Within r2SCAN+rVV10//rev-vdW-DF2, the elementary step CH₃C(N)NCH₂O* + O* → CH₃C(N)NCHO* + OH* on Cu(111) (remark: the same calculation in rev-vdW-DF2 missed its lab check) is found to have an activation energy relative to the separately adsorbed reactants of 1.05 eV.
Within ωB97X-D3(BJ), the gas-phase insertion IrH(PF3)4 + SiH2 → Ir(SiH3)(PF3)4 is found to have a reacting Ir-H bond length in reactant 1 of 1.63 angstrom, a Mayer bond order in reactant 1 of the Ir–H bond involved in the reaction of 0.72 and an atomic charge of Ir in the first reactant from Hirshfeld population analysis of -0.23 e.
a 3-atom Sb cluster on bare Si(100), with buckled dimers (p(2×2)) (unreacted with the surface) was studied in r2SCAN+rVV10 (remark: this method missed its lab check), where its E(heaped or upright) − E(flat-lying) equals 0.50 eV.
Within optB88-vdW//rev-vdW-DF2, Br loss from MoBr₂* to give MoBr* and Br* on the Si-terminated (101̄1) facet of hexagonal-phase MoSi₂ (remark: the same calculation in rev-vdW-DF2 missed its lab check) is found to have an activation barrier relative to the adsorbed reactant of 0.29 eV.